r²SCAN with HSE06 band edges predicts that Lu3Si5 on Si(001), with segregated Al (remark: this method failed its lab check) has a Schottky barrier Φn of 0.08 eV and a Schottky barrier Φp of 1.04 eV.
r²SCAN with hybrid band edges predicts that Al0.8Ta0.2O1.7 in contact with Ga2AsP (remark: a learned potential made the glass; this method failed its lab check) has a conduction band offset (Al0.8Ta0.2O1.7 minus Ga2AsP) of 1.848 eV and a valence band offset (barrier for holes from Ga2AsP into Al0.8Ta0.2O1.7) of 3.433 eV.